crystal  system  functional  remark  result
InGaZnO4 (amorphous, surface OH: 6.9 nm⁻²)  band of the antisymmetric deformation of CH3 bonded to C (4 modes per cell) at the reacting site before the step O-AlMe(OiPr)* + H2O → O-Al(OH)(OiPr)* + CH4 (earlier: AlMe2(OiPr) monomer binds at O-H and loses Me as CH4), 1.2 nm² surface cell  r²SCAN+rVV10  such values missed their lab check in r2SCAN+rVV10; one small patch, and a learned potential made the glass  min. harmonic freq. in the band 1466 1/cm; highest harmonic normal-mode frequency within the band 1502 1/cm
α-cristobalite SiO2(101) with 2.4 OSiMe3 and 2.4 OH per nm²  band of the Hf-Cl stretch of Cl bonded to Hf (2 modes per cell) at the reacting site after the step O-H* + HfCl4 → O-HfCl3* + HCl, 1.6 nm² cell  r²SCAN+rVV10  such values missed their lab check in r2SCAN+rVV10; one of several forms of this termination; the product may have lower forms; less sure, as it couples to atoms that were held  min. harmonic freq. in the band 370 1/cm; highest harmonic normal-mode frequency within the band 393 1/cm
H–Si(100)(2×1) with one Si–H bond per dimer atom  band of the bend of CH bonded to two C and Hf (the 6th highest in wavenumber of 6 such; 2 modes per cell) at the reacting site after the step Si-H* + Hf(MeCp)2Me(OMe) → Si-Hf(MeCp)2(OMe)* + CH4, 1.2 nm² surface cell  r²SCAN+rVV10  the product may have lower forms  min. harmonic freq. in the band 798 1/cm; highest harmonic normal-mode frequency within the band 806 1/cm
clean Rh(111) surface  band of the rock of CH3 bonded to C (mixed with the twist of CH2 bonded to C and Zn; twist of CH2 bonded to C and Rh; the highest in wavenumber of 4 such; 2 modes per cell) at the reacting site after the step ZnEt2 → ZnEt* + Et*, 1.0 nm² surface cell  r²SCAN+rVV10  such values missed their lab check in r2SCAN+rVV10; the product may have lower forms  min. harmonic freq. in the band 1212 1/cm; highest harmonic normal-mode frequency within the band 1235 1/cm
β-Si3N4(0001) (NH2: 6.0 nm⁻², NH: 6.0 nm⁻²)  band of the symmetric C-H stretch of CH2 bonded to C and Ru (2 modes per cell) at the reacting site after the step Ru(dmbd)(CO)3 → Ru(dmbd)(CO)2* + CO (dmbd = 2,3-dimethylbutadiene), 1.5 nm² surface cell  r²SCAN+rVV10  such values missed their lab check in r2SCAN+rVV10; the product may have lower forms  min. harmonic freq. in the band 3080 1/cm; highest harmonic normal-mode frequency within the band 3103 1/cm
surface-hydroxylated α-Al2O3(0001) with bridge-bonded OH at an areal density of 15.3 nm⁻²  band of the rock of CH3 bonded to Si (mixed with the bend of OH bonded to two Al; the 2nd highest in wavenumber of 3 such; 2 modes per cell) at the reacting site after the step O-H* + O-SiMe2(NMe2)* → (O)2SiMe2* + HNMe2 (earlier: SiMe2(NMe2)2 binds at O-H and loses NMe2 as HNMe2), 1.4 nm² surface cell  r²SCAN+rVV10  such values missed their lab check in r2SCAN+rVV10; the product may have lower forms  min. harmonic freq. in the band 787 1/cm; highest harmonic normal-mode frequency within the band 808 1/cm; band position in the harmonic approximation with the electric vector perpendicular to the surface 789 1/cm; band position (harmonic, electric vector parallel to the surface) 803 1/cm
AlN(10-10), with one NH2 on each top Al and one H on each top N  band of the antisymmetric Al-N stretch of N bonded to three Al and Hf (3 modes per cell) at the reacting site after the step N-H* + N-Hf(NH2)3* → (N)2Hf(NH2)2* + NH3 (earlier: HfCl4 binds at N-H and loses Cl as HCl, then NH3 replaces the grafted group's Cl with NH2, releasing HCl (three times)), 0.9 nm² cell  r²SCAN+rVV10  the product may have lower forms  min. harmonic freq. in the band 761 1/cm; highest harmonic normal-mode frequency within the band 787 1/cm; band position in the harmonic approximation with the electric vector perpendicular to the surface 787 1/cm; band position (harmonic, electric vector parallel to the surface) 771 1/cm